First-principles data

At the RPBE on rescaled r2SCAN geometries level, interstitial O in Mo2C (space group Pbcn) (another low site, O next to 6 Mo and 2 C, 2.04 Å from the nearest ideal Mo site) (remark: not checked against measurements; the lowest interstitial has a host atom off its site, which may take a high barrier to reach) shows a relative energy (above r2SCAN's most stable site, which has O next to 4 Mo, host C displaced off the lattice sites; without zero-point energy) of 0.19 eV. At the PBEsol on rescaled r2SCAN geometries level, F_i in Nb2N (niobium nitride) (space group P-31m) (alternative low-energy configuration, F coordinated to 6 Nb and 8 N, 2.18 Å from the closest Nb site of the defect-free lattice) (remark: not checked against measurements) shows a relative energy (above r2SCAN's most stable site, which has F next to 4 Nb and 3 N; without zero-point energy) of 0.45 eV. According to PBEsol on rescaled r2SCAN geometries, interstitial Br in IrAl (space group Pm-3m) (another low site, Br next to 2 Al and 4 Ir, 1.57 Å from the nearest ideal Al site) (remark: not checked against measurements; the real crystal is probably full of vacancies, unlike this ideal one; the small cell strains the interstitial, raising its energy) has a relative energy (above r2SCAN's most stable site, which has Br next to 2 Al and 4 Ir; without zero-point energy) of -0.03 eV. At the r2SCAN level, interstitial C in TaN (space group P-62m) (another low site, C takes a site of N and pushes that atom out, C next to 5 Ta, host N displaced off the lattice sites, 0.02 Å from the nearest ideal N site, displaced host atom 3.7 Å away) (remark: not checked against measurements; the lowest interstitial has a host atom off its site, which may take a high barrier to reach) shows a relative energy (above r2SCAN's most stable site, which has C next to 5 Ta, host N displaced off the lattice sites; without zero-point energy) of 0.04 eV. At the r2SCAN level, interstitial I in Ni3Si (space group Pm-3m) (another low site, I takes a site of Si and pushes that atom out, I next to 12 Ni, host Si/Ni displaced off the lattice sites, 0.02 Å from the nearest ideal Si site) (remark: not checked against measurements; the lowest interstitial has a host atom off its site, which may take a high barrier to reach; the whole cell distorts with the interstitial, so it may depend much on the cell's size; the small cell strains the interstitial, raising its energy) shows a relative energy (above r2SCAN's most stable site, which has I next to 12 Ni, host Ni/Si displaced off the lattice sites; without zero-point energy) of 0.08 eV. At the r2SCAN+rVV10 on rescaled r2SCAN geometries level, B_i in Ni-Al compound Ni2Al3 (space group P-3m1) (competing low-energy geometry, B_Ni plus the kicked-out Ni in an off-lattice position, B coordination: 8 Al + 3 Ni, d(B–nearest ideal Ni site) = 0.23 Å) (remark: not checked against measurements; the lowest interstitial has a host atom off its site, which may take a high barrier to reach) shows a relative energy (above r2SCAN's most stable site, which has B next to 8 Al and 3 Ni, host Ni displaced off the lattice sites; without zero-point energy) of 0.07 eV. According to PBEsol on rescaled r2SCAN geometries, Cl_i in Nb-Al compound NbAl3 (space group I4/mmm) (additional low-lying site, Cl located 1.43 Å from the nearest unrelaxed Al position and adjacent to 5 Al and 1 Nb, host Al relaxed away from the lattice sites) (remark: not checked against measurements) has a relative energy (above r2SCAN's most stable site, which has Cl next to 5 Al and 1 Nb; without zero-point energy) of 0.01 eV. At the r2SCAN level, P_i in TiSi2 (titanium silicide) (space group Cmcm) (another low-energy site, P kicks out an Si and takes its site, P next to 3 Si and 4 Ti, host Si displaced off lattice sites, 0.35 Å from the nearest ideal Si site) (remark: not checked against measurements; the lowest interstitial has a host atom off its site, which may take a high barrier to reach) shows a relative energy (above r2SCAN's most stable site, which has P next to 2 Si and 6 Ti, host Si displaced off the lattice sites; without zero-point energy) of 0.12 eV. According to PBEsol on rescaled r2SCAN geometries, O_i in Nb4N3 (niobium nitride) (space group I4/mmm) (a further low-energy defect structure, 6 Nb adjacent to the O atom, which lies 2.07 Å from the closest ideal Nb site) (remark: not checked against measurements; the lowest interstitial has a host atom off its site, which may take a high barrier to reach) has a relative energy (above r2SCAN's most stable site, which has O next to 6 Nb, host N displaced off the lattice sites; without zero-point energy) of 0.22 eV.